Computed values

With vdW-DF3-opt2, we obtain for Ta_Nb (site 1 of 2) in Mo4WNb2 in R3m (site fraction 1/8) (remark: doubtful: it includes the strain energy of another functional's geometry) a substitution energy of -0.13 eV.